Computed values

HSE06 on r²SCAN geometries predicts that Na on an interstitial site at the Shockley partial with a 30° angle between Burgers vector and dislocation line in Ge [No. 227] (Burgers vector 1/6⟨112⟩, line along ⟨110⟩, glide plane (111), core structure: glide set, with its core atoms paired along the line, one defect per 16.1 Å of line) (remark: not checked against measurements; an electronic state is unsure) has a most stable charge state (at the core, Fermi level at mid-gap) of 1 e and a most stable charge state (in the bulk, Fermi level at mid-gap) of 1 e.

DD-PBE0 on r²SCAN geometries predicts that one additional Co atom in an H-free amorphous SiOC network with 9% C (EF at midgap) (remark: not checked against measurements; the glass is a bond-switching model) has a most stable charge state of 1 e.

HSE06 on r²SCAN geometries gives interstitial W in amorphous TiO2 (EF at midgap) (remark: not checked against measurements; a learned potential made the glass) a most stable charge state of 6 e.

PBEsol on r²SCAN geometries gives one additional Ni atom in an H-free amorphous SiOC network with 9% C (EF at midgap) (remark: not checked against measurements; the glass is a bond-switching model) a most stable charge state of 0.00 e.

PBEsol on r²SCAN geometries predicts that an extra Tl atom in fluorosilicate glass (SiOF) with 7% F (EF at midgap) (remark: not checked against measurements; the glass is a bond-switching model) has a most stable charge state of 1 e.

HSE06 on r²SCAN geometries predicts that Be substituting for Ga at the Ga core of a 90° Shockley partial in GaSb [No. 216] (Burgers vector 1/6⟨112⟩, line along ⟨110⟩, glide plane (111), core structure: glide set, with the double-period reconstruction, one defect per 17.3 Å of line) (remark: not checked against measurements; an electronic state is unsure) has a most stable charge state (at the core, Fermi level at mid-gap) of -1 e and a most stable charge state (in the bulk, Fermi level at mid-gap) of -1 e.

HSE06 on r²SCAN geometries gives interstitial Ni at the Si core of the vacancy-type Frank partial dislocation in SiC [No. 186] (4H polytype, b = 1/4[0001], u = ⟨11-20⟩, stacking-fault plane (0001), lowest-energy core model found, linear defect density 1 per 12.3 Å) (remark: not checked against measurements) a most stable charge state (at the core, Fermi level at mid-gap) of 1 e, a most stable charge state (in the bulk, Fermi level at mid-gap) of 0.00 e, a transition level above the bulk valence band (+2/+1, at the core) of 1.15 eV, a transition level above the bulk valence band (+1/0, at the core) of 1.62 eV, a transition level above the bulk valence band (+2/+1, in the bulk) of 0.38 eV and a transition level above the bulk valence band (+1/0, in the bulk) of 0.70 eV.

HSE06 on r²SCAN geometries gives Si_As at the Al core of the 90° Shockley partial dislocation in AlAs [No. 216] (Burgers vector 1/6⟨112⟩, line along ⟨110⟩, glide plane (111), core structure: glide set, with the double-period reconstruction, one defect per 16.1 Å of line) (remark: not checked against measurements) a most stable charge state (at the core, Fermi level at mid-gap) of 1 e, a most stable charge state (in the bulk, Fermi level at mid-gap) of -1 e and a transition level above the bulk valence band (0/-1, in the bulk) of 0.29 eV.

PBEsol on r²SCAN geometries predicts that interstitial Mo in amorphous La2Si2O7 (EF at midgap) (remark: not checked against measurements; a learned potential made the glass; a higher charge may be more stable) has a most stable charge state of 4 e.

HSE06 on r²SCAN geometries gives Ge_Ga at the As core of the 30° Shockley partial dislocation in GaAs [No. 216] (Burgers vector 1/6⟨112⟩, line along ⟨110⟩, glide plane (111), core structure: glide set, with its core atoms paired along the line, one defect per 16.0 Å of line) (remark: not checked against measurements) a most stable charge state (at the core, Fermi level at mid-gap) of 1 e and a most stable charge state (in the bulk, Fermi level at mid-gap) of 1 e.

r²SCAN+rVV10 on r²SCAN geometries predicts that Ir interstitial in a-SiBCN with 8% H (EF at midgap) (remark: not checked against measurements; the glass is a bond-switching model; no lower charge was tried; the guest binds to a flaw of the glass in some cells) has a most stable charge state of -1 e.

HSE06 on r²SCAN geometries gives Nb_i in a-SiN:H ([H] = 20 at.%) (EF at midgap) (remark: not checked against measurements; the glass is a bond-switching model; no lower charge was tried) a most stable charge state of 1 e.